DFT results

PBEsol (partly with r2SCAN force constants) + T-matrix and Boltzmann transport run on monoclinic Ga2O3, Au_Ga, octahedral Ga site, neutral charge state, defect concentration 1 × 10²⁰ cm⁻³, directionally averaged (remark: the same calculation in r2SCAN missed its lab check) finished: lattice thermal conductivity at room temperature with a boundary scattering length of 20 nm = 4.99 W/(m K), lattice thermal conductivity at room temperature with a boundary scattering length of 100 nm = 7.59 W/(m K), lattice thermal conductivity at room temperature with a boundary scattering length of 1000 nm = 11.1 W/(m K)
PBEsol (partly with r2SCAN force constants) + T-matrix and Boltzmann transport run on 4H-SiC, Ca_C, 4H structure, off-center Ca_C(h) with charge +2 at 1 × 10²⁰ cm⁻³, phonon scattering by carriers excluded, direction-averaged (remark: the same calculation in r2SCAN missed its lab check on dopants that give free carriers; may not be converged in the phonon mesh; rough, as its electronic state depends on the k-points) finished: lattice thermal conductivity at room temperature with defect scattering from the mass difference only = 293 W/(m K)
PBEsol (partly with r2SCAN force constants) + T-matrix and Boltzmann transport run on GaInZnO4 [R3m], Fe_In, ordered structure, charge state +1, 4 unpaired electrons, phonon-carrier scattering neglected, defect concentration 1×10²⁰ cm⁻³, directionally averaged (remark: the same calculation in r2SCAN missed its lab check on dopants that give free carriers; the defect's scattering is probably a little low; leaves out scattering by the defect's spin or reorientation; the change in the bonds probably reaches beyond the atoms calculated; the real, disordered material conducts heat much less well) finished: lattice thermal conductivity at room temperature with a boundary scattering length of 20 nm = 4.65 W/(m K), lattice thermal conductivity at room temperature with a boundary scattering length of 100 nm = 7.49 W/(m K), lattice thermal conductivity at room temperature with a boundary scattering length of 1000 nm = 11.9 W/(m K)
HSE06 (partly with r2SCAN force constants) + T-matrix and Boltzmann transport run on beta-Si3N4 [P63/m], Rh_Si, charge state +1, free-carrier scattering neglected, defect concentration 1 × 10²⁰ cm⁻³ (remark: the same calculation in r2SCAN missed its lab check on dopants that give free carriers; the defect's scattering is probably a little low; may not be converged in the phonon mesh; this method makes the pure crystal's conductivity far too high) finished: κL (⊥ c, 300 K) = 49.4 W/(m K), phonon thermal conductivity parallel to the c-axis at room temperature = 88.5 W/(m K)